Simulation summary

Q: What does DFT (PBEsol) give for Heusler LiPd2Ga?
A: The average volume per atom is 13.3 Å³/atom.

Q: What does DFT (PBEsol) give for ordered Zn0.5Cd0.5Al2O4 (space group F-43m, #216)?
A: The average volume per atom is 10.1 Å³/atom.